Calculated properties

crystal	space group	system	method	remark	binding energy E_b between the vacancy and the Cl interstitial (zero-point vibrations omitted, positive if binding is favourable) [eV]	binding energy E_b between the vacancy and the Cl interstitial (zero-point vibrations included, positive if binding is favourable) [eV]
RuTi intermetallic	Pm3̄m	Cl bound to the Ru vacancy, Cl next to 4 Ti and 1 Ru	r2SCAN meta-GGA	not checked against measurements	4.60	4.62